rev-vdW-DF2 predicts that Cl6 Ga1 Ta2 in C2/m (-0.5% biaxial strain in the (001) plane) has a volume of 22.9 Å³/atom. DFT-LDA gives Pt2PbGe2 in P63/mmc a density of states within about 0.2 eV of the Fermi level of 0.382 states/eV per atom. HSE03 gives B1 Ca2 Pd6 in Fm-3m a density of states within about 0.2 eV of the Fermi level of 0.165 states/eV per atom. DFT (PBEsol) gives In3 O6 Sc1 in R-3 (+1.8% shear strain between [11-20] and [0001]) an energy relative to the unstrained cell of 0.847 meV/atom and a shear stress of 1.152 GPa.